Computed values

amorphous InGaZnO4 (cooled at 270 K/ps), Ga atom (bonded to 4 O at 1.80 to 1.92 Å), defect-free, quenched sample 5 by LAK on r²SCAN geometries (remark: such values missed their lab check; a learned potential made the glass; the sign means little, as η is near 1) => NQCC C_Q for Ga-71 -15.9 MHz